Calculated properties

Crystal & Symmetry & Functional & Result \\
\hline
Mn$_2$VGa & P4/mmm & r2SCAN+SOC & orbital moment μ$_L$ of Mn for spins parallel to the c axis 0.010 Bohr magnetons; Mn orbital magnetic moment (spin quantization axis along a) 0.011 Bohr magnetons \\
Ta2Mn3Sn & P63/mmc & r2SCAN+SOC & Ta orbital magnetic moment (spin quantization axis along a) 0.005 Bohr magnetons; Mn orbital magnetic moment (spin quantization axis along a) 0.012 Bohr magnetons \\
Cu2MnTi3S8 & R-3m & r2SCAN+SOC & orbital moment μ$_L$ of Mn for spins parallel to the c axis 0.002 Bohr magnetons; Mn orbital magnetic moment (spin quantization axis along a) 0.003 Bohr magnetons \\
TiMnCu$_4$Zn$_2$ & P4/mmm & r2SCAN+SOC & orbital moment μ$_L$ of Mn for spins parallel to the c axis 0.007 Bohr magnetons; Mn orbital magnetic moment (spin quantization axis along a) 0.009 Bohr magnetons \\
TiFePd$_2$ & P4/mmm & r2SCAN+SOC & orbital moment μ$_L$ of Ti for spins parallel to the c axis -0.016 Bohr magnetons; orbital moment μ$_L$ of Fe for spins parallel to the c axis 0.056 Bohr magnetons; Fe orbital magnetic moment (spin quantization axis along a) 0.051 Bohr magnetons \\
YFe$_2$SiP & I4mm & r2SCAN+SOC & orbital moment μ$_L$ of Fe with magnetisation parallel to [1 −1 0] 0.060 Bohr magnetons; orbital moment μ$_L$ of Fe with magnetisation parallel to [110] 0.057 Bohr magnetons \\
BaMnO2Br & Cmcm & r2SCAN+SOC & m$_{orb}$(Mn) for M ∥ b -0.016 Bohr magnetons; Mn orbital magnetic moment (spin quantization axis along a) -0.001 Bohr magnetons \\
CaRu$_2$O$_6$ & Pnma & r2SCAN+SOC & orbital moment μ$_L$ of Ru for spins parallel to the c axis -0.013 Bohr magnetons; m$_{orb}$(Ru) for M ∥ b -0.013 Bohr magnetons \\
BaLaZnRuO$_6$ & I-4 & r2SCAN+SOC & m$_{orb}$(Ru) for M ∥ [1 −0.79 0] -0.013 Bohr magnetons; m$_{orb}$(Ru) for M ∥ [0.79 1 0] -0.012 Bohr magnetons \\
Ta6Fe5Ru & Cmmm & r2SCAN+SOC & m$_{orb}$(Ru) for M ∥ b 0.009 Bohr magnetons \\
CrNi6Ir & I4/mmm & r2SCAN+SOC & orbital moment μ$_L$ of Ir for spins parallel to the c axis 0.113 Bohr magnetons; Cr orbital magnetic moment (spin quantization axis along a) 0.014 Bohr magnetons; Ir orbital magnetic moment (spin quantization axis along a) 0.115 Bohr magnetons \\
NbFeRhGa & F-43m & r2SCAN+SOC & orbital moment μ$_L$ of Fe for spins parallel to the c axis 0.039 Bohr magnetons; orbital moment μ$_L$ of Rh for spins parallel to the c axis 0.016 Bohr magnetons; Fe orbital magnetic moment (spin quantization axis along a) 0.039 Bohr magnetons; Rh orbital magnetic moment (spin quantization axis along a) 0.006 Bohr magnetons \\
TiMnNi2Ir2Al2 & P-4m2 & r2SCAN+SOC & orbital moment μ$_L$ of Mn for spins parallel to the c axis 0.037 Bohr magnetons; orbital moment μ$_L$ of Ni for spins parallel to the c axis 0.022 Bohr magnetons; orbital moment μ$_L$ of Ir for spins parallel to the c axis 0.015 Bohr magnetons; orbital moment μ$_L$ of Mn with magnetisation parallel to [110] 0.034 Bohr magnetons; orbital moment μ$_L$ of Ni with magnetisation parallel to [110] 0.014 Bohr magnetons \\
MnCu7 & Fm-3m & r2SCAN+SOC & orbital moment μ$_L$ of Mn for spins parallel to the c axis 0.008 Bohr magnetons; Mn orbital magnetic moment (spin quantization axis along a) 0.009 Bohr magnetons \\
RaCo2N2 & I4/mcm & r2SCAN+SOC & m$_{orb}$(Co) for M ∥ b 0.039 Bohr magnetons; orbital moment μ$_L$ of Co for spins parallel to the c axis 0.028 Bohr magnetons \\
YCo$_3$GeB & P6/mmm & r2SCAN+SOC & Co orbital magnetic moment (spin quantization axis along a) 0.008 Bohr magnetons \\
ordered Cr$_3$Ga$_{0.5}$Al$_{0.5}$ & Pm-3 & r2SCAN+SOC & orbital moment μ$_L$ of Cr with magnetisation parallel to [111] -0.011 Bohr magnetons; orbital moment μ$_L$ of Cr with magnetisation parallel to [2 −1 −1] -0.011 Bohr magnetons \\
NaBiMnCl$_6$ & P-31c & r2SCAN+SOC & orbital moment μ$_L$ of Mn for spins parallel to the c axis 0.005 Bohr magnetons; orbital moment μ$_L$ of Mn with magnetisation parallel to [1 −1 0] 0.005 Bohr magnetons \\
ScMgNi$_{10}$ & Pmmm & r2SCAN+SOC & Sc orbital magnetic moment (spin quantization axis along a) -0.006 Bohr magnetons \\
BaMnAgP & P4/nmm & r2SCAN+SOC & orbital moment μ$_L$ of Mn for spins parallel to the c axis 0.008 Bohr magnetons; Mn orbital magnetic moment (spin quantization axis along a) 0.012 Bohr magnetons \\
La4MnOSe6 & P63mc & r2SCAN+SOC & orbital moment μ$_L$ of Mn for spins parallel to the c axis 0.016 Bohr magnetons; Mn orbital magnetic moment (spin quantization axis along a) 0.014 Bohr magnetons \\
MnAu$_6$ & P4/mmm & r2SCAN+SOC & orbital moment μ$_L$ of Mn for spins parallel to the c axis -0.002 Bohr magnetons; Mn orbital magnetic moment (spin quantization axis along a) -0.001 Bohr magnetons \\
La$_2$MgCrO$_6$ & C2/m & r2SCAN+SOC & m$_{orb}$(Cr) for M ∥ [−0.30 0 1] -0.031 Bohr magnetons \\
Fe$_2$Pd$_7$Cu$_2$ & C2/m & r2SCAN+SOC & m$_{orb}$(Fe) for M ∥ [−0.97 0 1] 0.060 Bohr magnetons; m$_{orb}$(Cu) for M ∥ [−0.97 0 1] 0.003 Bohr magnetons; m$_{orb}$(Fe) for M ∥ b 0.058 Bohr magnetons \\
FeSc(AsO$_4$)$_2$ & I-4m2 & r2SCAN+SOC & orbital moment μ$_L$ of Fe with magnetisation parallel to [110] 0.016 Bohr magnetons; orbital moment μ$_L$ of Fe for spins parallel to the c axis 0.016 Bohr magnetons \\
ZrCrIn$_5$ & P4/mmm & r2SCAN+SOC & Cr orbital magnetic moment (spin quantization axis along a) -0.017 Bohr magnetons \\
AuAlCr$_4$S$_8$ & F-43m & r2SCAN+SOC & orbital moment μ$_L$ of Cr for spins parallel to the c axis -0.019 Bohr magnetons; Cr orbital magnetic moment (spin quantization axis along a) -0.018 Bohr magnetons \\
rhombohedral NiSe & - & r2SCAN+SOC & orbital moment μ$_L$ of Ni for spins parallel to the c axis 0.029 Bohr magnetons; Ni orbital magnetic moment (spin quantization axis along a) 0.037 Bohr magnetons \\
Sc$_4$FePt$_3$ & P4/mmm & r2SCAN+SOC & orbital moment μ$_L$ of Fe for spins parallel to the c axis 0.063 Bohr magnetons; orbital moment μ$_L$ of Fe with magnetisation parallel to [110] 0.062 Bohr magnetons \\
CsMnTe$_2$ & C2/m & r2SCAN+SOC & m$_{orb}$(Mn) for M ∥ b 0.045 Bohr magnetons; m$_{orb}$(Mn) for M ∥ [0.27 −0.01 1] 0.044 Bohr magnetons \\
LiGe$_2$VO$_6$ & P2$_1$/c & r2SCAN+SOC & m$_{orb}$(V) for M ∥ [1 0 −0.59] -0.038 Bohr magnetons \\
AgMnOTe & P4/nmm & r2SCAN+SOC & orbital moment μ$_L$ of Mn for spins parallel to the c axis -0.012 Bohr magnetons; Mn orbital magnetic moment (spin quantization axis along a) 0.008 Bohr magnetons; Te orbital magnetic moment (spin quantization axis along a) -0.007 Bohr magnetons \\